Li(100) [Im-3m]/MgCN₂(01-12) [R-3m] interface by r2SCAN+rVV10 (remark: this method failed a lab check: work of separation) → work of separation 0.39 J/m²
H interstitial at the B-type CoSi₂(111)/Si(111) interface, 1.95×10¹⁴ per cm² by r2SCAN meta-GGA (remark: a lone dopant may differ; an idealized interface; this method failed its lab check) → electron barrier 0.69 eV, hole barrier 0.09 eV
a-Ba₀.₆Al₀.₄O₁.₂/4H-SiC interface by dielectric-dependent PBE0 (remark: a learned potential made the glass) → calculated insulator gap 5.357 eV
Hf(0001) coating on Ca-terminated orthorhombic perovskite-type CaSnO₃(010) by r2SCAN+rVV10 → spacing 2.34 Å